Computed values

Cs2ZrBr3I3 in R3m by WC (remark: doubtful: it includes the strain energy of another functional's geometry) => ΔEf -1.64 eV atom⁻¹
VNiCu in #44 by DFT (PBEsol) => density of states at the Fermi energy 0.686 states/eV per atom, ⟨vF⟩ 3.542 10⁵ m/s
HfO2 in #137, under biaxial strain of -3% in the (001) plane by DFT (PBEsol) (remark: doubtful) => static εr 33.0 [experiment: HfO2 (phase not stated): static permittivity 25 (gate dielectric)]
TaW2MoSe8 in #25 by DFT-LDA (remark: doubtful: it includes the strain energy of another functional's geometry) => ΔEf -0.68 eV atom⁻¹
MoSeTe in #164, under biaxial strain of +3% in the (0001) plane by PBE+D3(BJ) => lowest Γ-point phonon frequency excluding acoustic modes (imaginary reported as negative) 28.46 cm⁻¹
Eu2FeSb2 in #186 by PBE+U => ΔEf -0.52 eV atom⁻¹
ordered MgS0.5Se0.5 in #156, at a pressure of 2 GPa by PET-OMAD-S (machine-learned potential) => average volume per atom 23.4 A^3/atom
In3AlP4 in Cm by DFT (PBEsol) => hole eff. mass (directional harmonic avg.) 0.195 m₀
Pt2NiCuAl5 in #156, -1.5% uniaxial strain parallel to [0001] by DFT (PBEsol) => average volume per atom 16.2 A^3/atom
ordered SnHf0.5Zr0.5O3 in #123 by DFT-LDA (remark: doubtful) => electron band mass 0.24 m₀
Y2MnFePb2 in #115 by r2SCAN meta-GGA => magnetization M 1.09 μ_B/atom
NbWS4 in #187 by DFT-LDA => electronic DOS in a window of about ±0.2 eV centered on the Fermi energy 0.450 states/eV per atom
ZrW4C5 in P-6m2 by MACE-MPA-0 (machine-learned potential) => ΔEf -0.12 eV atom⁻¹
LaPbAlTiO6 in #119 by MACE-MPA-0 (machine-learned potential) => average volume per atom 11.8 A^3/atom
Ga3Al5As8 in P3m1, -1.2% biaxial strain in the (11-20) plane by PET-MAD-S 1.6 (machine-learned potential) => average volume per atom 22.5 A^3/atom
zincblende InP in #216, under biaxial strain of -2% in the (001) plane by SCAN => electron band mass 0.06 m₀ [experiment: unstrained InP (F-43m): electron mass 0.08 m_e (300 K)]
Sn in Pm-3m by rSCAN => ⟨vF⟩ 13.51 10⁵ m/s
RbFeSi3O8 in #5 by PBE+U => average volume per atom 15.8 A^3/atom
BiSbSeTe2, 2D sheet, strained +2% along both in-plane axes by PBE+D3(BJ) => VBM depth below vacuum 5.21 eV
Cd4SSeTe2 in P3m1, +1.5% biaxial strain in the (0001) plane, other dimensions held by Stillinger-Weber (force field) => energy difference ΔE with respect to the unstrained lattice 4.735 meV per atom, mean in-plane stress (negative in compression) 1.659 GPa
AgBiPCl, 2D sheet, strained -1% along both in-plane axes by MACE-MPA-0 (machine-learned potential) (remark: without LO-TO splitting) => highest optical phonon frequency at Γ 248 cm⁻¹
W2MoReSe8 in #156, at a pressure of 8 GPa by DFT-LDA => electronic DOS in a window of about ±0.4 eV centered on the Fermi energy 0.240 states/eV per atom, max. atomic spin moment ms 0.000 Bohr magnetons
CuAu-ordered In0.5Ga0.5Sb by PET-OMAD-S (machine-learned potential) => average volume per atom 31.5 A^3/atom
WMoN2I2 in P-6m2, at 5 GPa by PBE+D3(BJ) => computed energy gap 0.00 eV
ordered K0.5Na3.5B2O5 in #1 by MACE-MPA-0 (machine-learned potential) => modulus of rigidity (Hill average) 21.28 GPa, VRH-averaged elastic modulus E 55.29 GPa, Poisson's ratio from the Hill-averaged bulk and shear moduli 0.299, polycrystalline P-wave velocity 5.503 km s⁻¹, transverse elastic wave velocity in the polycrystal 2.946 km s⁻¹, θD from elastic constants 423.1 K
ordered GaTe0.25Se0.5S0.25 in #156, P3m1-type order, 0% pairs of dissimilar atoms by HSE06@PBE => computed energy gap 1.01 eV
Eu2RuIrGe2 in #26 by PBE+U => ΔEf -0.45 eV atom⁻¹
PdNiSi2 in Pmc21, -2.4% uniaxial strain along [100] by DFT (PBE) => electronic DOS in a window of about ±0.2 eV centered on the Fermi energy 0.287 states/eV per atom
Zn3SeTe2 in P3m1 by DFT (PBEsol) => ΔEf -0.46 eV atom⁻¹
Bi2O2S in #139 by HSE06@PBE => computed energy gap 1.52 eV
chalcopyrite CdGeP2 in #122, +0.75% uniaxial strain parallel to [100] by DFT (PBEsol) => energy difference ΔE with respect to the unstrained lattice 0.256 meV per atom, longitudinal stress in uniaxial tension (+) or compression (−) 0.529 GPa
CrBiO4 in #63 by DFT (PBE) => magnetization M 0.17 μ_B/atom